Within r2SCAN+rVV10, Y-doped m-Hf0.5Zr0.5O2 (P21/c), 6.25 cat% Y, with 1.56% compensating O vacancies (in-plane cell vectors of the polar phase's (001) plane scaled by -2% biaxial strain, own orientation of lowest energy, one special quasi-random Hf15Zr15Y2O63 cell) is found to have a density of 7.970 g cm⁻³ and an effective frequency of the polar lattice vibrations of 363 cm-1.
polar orthorhombic (Pca21) ZrO2 with La on 6.25% of the cation sites and compensating vacancies on 1.56% of the O sites ((001) film at -3% biaxial strain, one quasi-random Zr30La2O63 cell) was studied in r2SCAN+rVV10, where its density equals 6.277 g cm⁻³ and its effective frequency of the polar lattice vibrations equals 310 cm-1.
monoclinic (P21/c) Hf0.5Zr0.5O2 with Gd on 12.5% of the cation sites and compensating vacancies on 3.12% of the O sites (clamped to the polar phase's (001) plane at 0% biaxial strain, in its own lowest orientation, one quasi-random Hf14Zr14Gd4O62 cell) was studied in r2SCAN+rVV10, where its density equals 7.948 g cm⁻³ and its effective frequency of the polar lattice vibrations equals 337 cm-1.
tetragonal (P42/nmc) HfO2 with Al on 6.25% of the cation sites and compensating vacancies on 1.56% of the O sites (clamped to the polar phase's (001) plane at +1% biaxial strain, in its own lowest orientation, one quasi-random Hf30Al2O63 cell) was studied in r2SCAN+rVV10 (remark: the tetragonal cell is distorted, and is tetragonal only on average), where its density equals 9.957 g cm⁻³ and its effective frequency of the polar lattice vibrations equals 249 cm-1.
wurtzite-structure AlN with 33.3% of its cation sites occupied by La ((0001) epitaxial film, +2% biaxial strain, alloy modeled by one Al32La16N48 SQS) was studied in r2SCAN+rVV10, where its density equals 4.765 g cm⁻³, its effective polar phonon wavenumber perpendicular to c equals 388 cm-1 and its effective polar optical phonon frequency parallel to the c axis equals 365 cm-1.
solid Zr(C6H7N2)2(NMe2)2 (C6H7N2 has SMILES CN=c1cccc[n-]1) (molecular crystal, space group Fdd2, 2 formula units per primitive cell, hypothetical packing copied from the Ti analogue) was studied in rev-vdW-DF2, where its density equals 1.420 g cm⁻³, its shortest lattice parameter equals 8.714 angstrom, its second-longest unit-cell edge equals 13.477 angstrom and its maximum lattice parameter, max(a, b, c) equals 31.362 angstrom.
Within r2SCAN+rVV10, wurtzite Al0.75Sc0.25N:O with 6.25% anion-site substitution and 2.08% of cation sites vacant for charge compensation ((0001) epitaxial film, +2% biaxial strain, alloy modeled by one Al35Sc12N45O3 SQS) is found to have a density of 3.267 g cm⁻³, an effective polar phonon wavenumber perpendicular to c of 598 cm-1 and an effective polar optical phonon frequency parallel to the c axis of 488 cm-1.
Within r2SCAN+rVV10, tetragonal (P42/nmc) HfO2 with uncompensated O vacancies on 6.25% of the O sites (fully relaxed Hf32O60 supercell) (remark: the tetragonal cell is distorted, and is tetragonal only on average) is found to have a density of 10.554 g cm⁻³ and an effective frequency of the polar lattice vibrations of 213 cm-1.
the tetragonal polymorph of Hf0.5Zr0.5O2 (P42/nmc) with germanium replacing 6.25% of the host cations (in-plane cell vectors of the polar phase's (111) plane scaled by -2% biaxial strain, own orientation of lowest energy, one special quasi-random Hf15Zr15Ge2O64 cell) was studied in r2SCAN+rVV10 (remark: the tetragonal cell is distorted, and is tetragonal only on average), where its density equals 8.148 g cm⁻³ and its effective frequency of the polar lattice vibrations equals 250 cm-1.
Anti-site disordering in Mo5Si3 [I4/mcm] (chemical long-range order 0.76 on a scale from 0 for random to 1 for ordered) was studied in DFT-PBEsol, where its density equals 8.20 g cm⁻³ and its volume change relative to the perfect crystal with the same number of lattice sites (uncertainty at least 0.5 percentage points) equals 1.8 %.
solid Cu2(C8H17N2O)2 (C8H17N2O has SMILES COC(=NC(C)C)[N-]C(C)C) (molecular crystal, space group P-1, Z = 4 in the primitive cell) was studied in rev-vdW-DF2, where its density equals 1.438 g cm⁻³.
Within r2SCAN+rVV10, the polar Pca2₁ phase of Hf0.5Zr0.5O2 with 6.25 cat.% Er and compensating vacancies on 1.56% of O sites ((111) epitaxial film, +2% biaxial strain, alloy modeled by one Hf15Zr15Er2O63 SQS) is found to have a density of 8.085 g cm⁻³ and an effective frequency of the polar lattice vibrations of 276 cm-1.